Calculated properties

[r²SCAN+D3(BJ)] Sc3ZnN (R-3c), (10-10) surface, 3.5 Å film (remark: doubtful: it includes the strain energy of another functional's geometry): γ_surf = 1.84 J/m2
[r²SCAN] CsRb2LaF6 (C2/m), (010) surface, 7.0 Å film: γ_surf = 0.17 J/m2
[LDA] VN(110) surface (I41md, tetragonal), 6.6 Å thick film (remark: doubtful: it includes the strain energy of another functional's geometry): γ_surf = 3.81 J/m2
[r²SCAN] Ir2Co(100) surface (C2/m, monoclinic), 14.0 Å thick film: γ_surf = 2.96 J/m2
[HISS] IrZn2Ge (P63/mmc), (0001) surface, 4.1 Å film (remark: doubtful: it includes the strain energy of another functional's geometry): γ_surf = 1.32 J/m2
[MACE-MPA-0 (machine-learned potential)] CoCu5Al (R3m), (11-20) surface, 5.1 Å film: γ_surf = 1.43 J/m2
[PET-OMAD-S (machine-learned potential)] Sr2Ag2PBi(11-20) surface (P3m1, trigonal), 4.6 Å thick film: γ_surf = 0.58 J/m2
[PBEsol] YCuOSe (P4/nmm), (100) surface, 9.6 Å film: γ_surf = 0.96 J/m2
[PET-MAD-S 1.6 (machine-learned potential)] Sr2PdAg(110) surface (Fm-3m, cubic), 5.3 Å thick film: γ_surf = 0.53 J/m2
[PBEsol] Zr3Ti3SiAs2(10-10) surface (P-62m, hexagonal), 12.0 Å thick film: γ_surf = 2.10 J/m2
[PBEsol] NiZrGeAs (P4/nmm), (100) surface, 3.7 Å film: γ_surf = 1.52 J/m2
[r²SCAN] TaNb2Mo2Si10(010) surface (Fmmm, orthorhombic), 8.0 Å thick film: γ_surf = 2.00 J/m2
[PBEsol] CaLa4Au5 (P4/mmm), (110) surface, 10.4 Å film: γ_surf = 0.78 J/m2
[r²SCAN+SOC] VIr5(100) surface (Cmmm, orthorhombic), 3.8 Å thick film (remark: doubtful: it includes the strain energy of another functional's geometry): γ_surf = 3.24 J/m2
[r²SCAN] Pd3Zn2Al2(0001) surface (R-3m, rhombohedral), 6.8 Å thick film: γ_surf = 1.25 J/m2
[r²SCAN] Mg4AgGa5(101) surface (P4/mmm, tetragonal), 8.9 Å thick film (remark: doubtful: the cells may differ in a second way, such as a distortion that only some of them made, so their differences needn't come from the stated change): γ_surf = 0.77 J/m2
[r²SCAN] AgHg2InS4(010) surface (Cm, monoclinic), 10.3 Å thick film: γ_surf = 0.26 J/m2
[r²SCAN] BiSb3Te6(010) surface (P21/m, monoclinic), 6.4 Å thick film (remark: doubtful: it includes the strain energy of another functional's geometry): γ_surf = 0.33 J/m2
[PET-OMat-S (machine-learned potential)] SrMgAu2Ga2(10-10) surface (P-3m1, trigonal), 15.4 Å thick film: γ_surf = 0.92 J/m2
[r²SCAN+SOC] Mg6PtAg2(10-11) surface (P-3m1, trigonal), 3.7 Å thick film (remark: doubtful: it includes the strain energy of another functional's geometry): γ_surf = 0.95 J/m2
[TM] K2PbSnAs2(11-20) surface (P3m1, trigonal), 6.3 Å thick film (remark: doubtful: it includes the strain energy of another functional's geometry): γ_surf = 0.43 J/m2
[r²SCAN] RuPd5GeSi2(110) surface (Amm2, orthorhombic), 5.2 Å thick film: γ_surf = 1.59 J/m2
[MEAM (force field)] Pt2Al(100) surface (Pnma, orthorhombic), 8.1 Å thick film: γ_surf = 1.91 J/m2
[PBEsol] Co4Pt4Ni(110) surface (I4/mmm, tetragonal), 11.2 Å thick film: γ_surf = 2.78 J/m2
[PBEsol] Ni2Ga2Al(11-20) surface (P-3m1, trigonal), 8.0 Å thick film: γ_surf = 1.63 J/m2
[r²SCAN] Hf3N(11-20) surface (R-3c, rhombohedral), 11.0 Å thick film: γ_surf = 2.64 J/m2
[MS-PBEl] Ta6CrRu(100) surface (I4/mmm, tetragonal), 11.2 Å thick film (remark: doubtful: it includes the strain energy of another functional's geometry): γ_surf = 2.82 J/m2
[r²SCAN+D3(BJ)-ATM] BaAu2SnSb(100) surface (I-4m2, tetragonal), 4.7 Å thick film: γ_surf = 0.69 J/m2
[optB88-vdW] BaPdInGa(11-20) surface (R3m, rhombohedral), 4.5 Å thick film (remark: doubtful: it includes the strain energy of another functional's geometry): γ_surf = 0.78 J/m2
[r²SCAN] AuCu4(010) surface (Immm, orthorhombic), 5.3 Å thick film: γ_surf = 1.55 J/m2; vs measured: Cu0.8Au0.2 (alloy): mean surface energy 1.16 J/m² (1123 K)
[HSE06] Mg2ZrTi(110) surface (P4mm, tetragonal), 4.2 Å thick film (remark: doubtful: it includes the strain energy of another functional's geometry): γ_surf = 1.26 J/m2
[HISS] L12 ScRh3(311) surface, 7.0 Å thick film (remark: doubtful: it includes the strain energy of another functional's geometry): γ_surf = 2.33 J/m2